First-principles data

| Crystal | Space group | Theory | Result |
|---|---|---|---|
| C$_{13}$H$_{11}$BrF$_3$NO$_4$ | P$\bar{1}$ | r2SCAN+rVV10 | mean Bader charge (C) 0.51 e; mean Bader charge (H) 0.12 e; mean Bader charge (O) -1.17 e; mean Bader charge (N) -1.24 e; mean Bader charge (Br) -0.03 e; mean Bader charge (F) -0.68 e |
| K$_3$TcO$_4$ | Pmn2$_1$ | DFT (r2SCAN) | mean Bader charge (K) 0.85 e; mean Bader charge (Tc) 1.95 e; mean Bader charge (O) -1.12 e |
| ScMg$_2$Ga | P4/mmm | DFT (r2SCAN) | mean Bader charge (Sc) 1.24 e; mean Bader charge (Ga) -2.64 e |
| Ti2NbPd | P4/mmm | DFT (r2SCAN) | mean Bader charge (Ti) 1.05 e; mean Bader charge (Nb) -0.65 e; mean Bader charge (Pd) -1.45 e |
| LaPd$_2$H$_3$ | Cc | DFT (r2SCAN) | mean Bader charge (La) 1.73 e; mean Bader charge (Pd) -0.40 e; mean Bader charge (H) -0.31 e |
| SrMg$_2$GaGe | I4mm | DFT (r2SCAN) | mean Bader charge (Sr) 1.37 e; mean Bader charge (Mg) 1.42 e; mean Bader charge (Ga) -1.99 e; mean Bader charge (Ge) -2.23 e |
| PbBiVO$_5$ | P$\bar{1}$ | DFT (r2SCAN) | mean Bader charge (Pb) 1.50 e; mean Bader charge (Bi) 1.96 e; mean Bader charge (V) 2.24 e; mean Bader charge (O) -1.14 e |
| WFeSn | F$\bar{4}$3m | DFT (r2SCAN) | mean Bader charge (W) 0.51 e; mean Bader charge (Fe) -0.65 e; mean Bader charge (Sn) 0.14 e |